DFT results

Rb2CrCl2Br2 in I4/mmm (spins alternating (101) planes) was studied in DFT-HSE06, where its net spin moment equals 0.0 Bohr magnetons per atom.
CoCrO6Y2 in R-3, No. 148 (in the La2CoCrO6 lattice) was studied in DFT-HSE06, where its net spin moment equals 0.3 Bohr magnetons per atom.
B4Fe3Mn in Pmm2, No. 25 was studied in HISS, where its net spin moment equals 1.2 Bohr magnetons per atom.
Cu4MnPd3 in Immm, No. 71 was studied in BEEF-vdW, where its net spin moment equals 0.6 Bohr magnetons per atom.